Simulation summary

At the r2SCAN level, CaSnO3 in Pnma shows a calculated Kane energy E_P of the lowest direct interband transition of 0.00 eV.
According to r2SCAN, MgGa2SiN4 in I-42m has a calculated Kane energy E_P of the lowest direct interband transition of 3.89 eV.
According to r2SCAN+U, SrV2O5 in Pmmn (gap: HSE06, wavelength: 319, thickness: 500) has a calculated Kane energy E_P of the lowest direct interband transition of 0.00 eV.
At the r2SCAN+U level, Cu3Mg2O5 in Cmmm shows a calculated Kane energy E_P of the lowest direct interband transition of 0.00 eV, a calculated offset of the absorption edge above E_g of 0.46 eV, a birefringence (λ = 589 nm) of 2.781 and a real part of the complex refractive index at 589 nm of 3.56.
According to r2SCAN+rVV10, CsAs2Te4 in P1 has a calculated Kane energy E_P of the lowest direct interband transition of 0.51 eV.
According to r2SCAN+rVV10, Li2BaTe2 in P-3m1 has a calculated Kane energy E_P of the lowest direct interband transition of 1.50 eV.
According to r2SCAN, CaSnI4 in C2/m (gap: HSE06, wavelength: 248, thickness: 500) has a calculated Kane energy E_P of the lowest direct interband transition of 1.46 eV.
According to r2SCAN, CaBe2N2 in I4/mcm (gap: HSE06, wavelength: 589, thickness: 500) has a calculated Kane energy E_P of the lowest direct interband transition of 0.00 eV.
At the r2SCAN level, GaAl2N3 in Cm shows a calculated Kane energy E_P of the lowest direct interband transition of 8.30 eV.
At the r2SCAN level, RbPd3O6 in C2/m shows a calculated Kane energy E_P of the lowest direct interband transition of 0.00 eV.
At the r2SCAN+U level, Ti2O3 in C2/c shows a calculated Kane energy E_P of the lowest direct interband transition of 0.02 eV, a calculated offset of the absorption edge above E_g of 0.10 eV, a birefringence (λ = 589 nm) of 0.190 and a real part of the complex refractive index at 589 nm of 2.33.
At the r2SCAN+rVV10 level, CuBS2 in I-42d shows a calculated Kane energy E_P of the lowest direct interband transition of 0.00 eV.
At the r2SCAN+rVV10 level, PS2 in P21 shows a calculated Kane energy E_P of the lowest direct interband transition of 0.38 eV and a calculated offset of the absorption edge above E_g of 0.17 eV.
At the r2SCAN level, PbTi2O6 in C2/m shows a calculated Kane energy E_P of the lowest direct interband transition of 0.00 eV.
At the r2SCAN+rVV10 level, Mg2HgCdS4 in I-42m shows a calculated Kane energy E_P of the lowest direct interband transition of 5.42 eV.
According to r2SCAN, LaSc(BO3)2 in R-3 has a calculated Kane energy E_P of the lowest direct interband transition of 0.25 eV.
According to r2SCAN, Y2Hf2O5S2 in I4/mmm has a calculated Kane energy E_P of the lowest direct interband transition of 0.00 eV.
According to r2SCAN+D4, YSb3Te6 in P21/m has a calculated Kane energy E_P of the lowest direct interband transition of 0.07 eV.
According to r2SCAN, CuGaCl4 in P-42c has a calculated Kane energy E_P of the lowest direct interband transition of 0.79 eV.
According to r2SCAN, Sr2TmNbO6 in Imm2 (gap: G0W0, wavelength: 193, thickness: 500) (remark: 4f levels left out) has a calculated Kane energy E_P of the lowest direct interband transition of 0.01 eV.
According to r2SCAN+U, K2Cr4O13 in Pc has a calculated Kane energy E_P of the lowest direct interband transition of 0.00 eV, a calculated offset of the absorption edge above E_g of 0.27 eV, a birefringence (λ = 589 nm) of 0.103 and a real part of the complex refractive index at 589 nm of 2.33.
According to r2SCAN+U, Fe2O(BO3) in P21/c has a calculated Kane energy E_P of the lowest direct interband transition of 0.02 eV, a calculated offset of the absorption edge above E_g of 0.01 eV, a birefringence (λ = 589 nm) of 0.141 and a real part of the complex refractive index at 589 nm of 2.39.
According to r2SCAN, rhombohedral LaAlO3 in R-3c has a calculated Kane energy E_P of the lowest direct interband transition of 0.02 eV.
According to r2SCAN+rVV10, MnIn2F6 in P-1 has a calculated Kane energy E_P of the lowest direct interband transition of 0.37 eV.
At the r2SCAN level, NdCuTe2 in P21/c (remark: 4f levels left out) shows a calculated Kane energy E_P of the lowest direct interband transition of 0.90 eV.
At the r2SCAN+U level, Li4Mo3O8 in C2 shows a calculated Kane energy E_P of the lowest direct interband transition of 0.01 eV, a calculated offset of the absorption edge above E_g of 0.50 eV, a birefringence (λ = 589 nm) of 0.372 and a real part of the complex refractive index at 589 nm of 2.33.
At the r2SCAN level, SrGe2O5 in Pbam shows a calculated Kane energy E_P of the lowest direct interband transition of 0.00 eV.
According to r2SCAN+U, KGdCuO3 in Immm has a calculated Kane energy E_P of the lowest direct interband transition of 0.00 eV, a calculated offset of the absorption edge above E_g of 0.58 eV, a birefringence (λ = 589 nm) of 0.500 and a real part of the complex refractive index at 589 nm of 2.33.
According to r2SCAN, K5AsS4Br2 in Amm2 has a calculated Kane energy E_P of the lowest direct interband transition of 0.02 eV.
According to r2SCAN, Hg2GeSiP4 in I-4 (gap: HSE06, wavelength: 589, thickness: 500) has a calculated Kane energy E_P of the lowest direct interband transition of 3.85 eV.
According to r2SCAN+rVV10, MgCdTe2 in P-4m2 has a calculated Kane energy E_P of the lowest direct interband transition of 7.83 eV.
At the r2SCAN level, BaGeS3 in P21/c (gap: HSE06, wavelength: 589, thickness: 500) shows a calculated Kane energy E_P of the lowest direct interband transition of 0.04 eV.